DFT results

Calculations on TiCr<sub>3</sub>Li<sub>3</sub>O<sub>8</sub> (space group R-3m) with r2SCAN+U yield a total magnetic moment per atom of 0.00 μ_B/atom. Calculations on LiBC4N4 (space group P-43m) with HSE06 yield a computed band gap E<sub>g</sub> of 8.01 eV. Calculations on In<sub>3</sub>Pt<sub>4</sub>Sr<sub>2</sub> (space group Cmce) with PBEsol yield an atomic volume of 21.1 Å³ per atom. With HSE06, we obtain for tetragonal lithium metaborate an E<sub>form</sub> of -2.49 eV per atom. Experimentally, LiBO2 (P21/c) has a formation enthalpy of -1019.2 kJ/mol (298.15 K).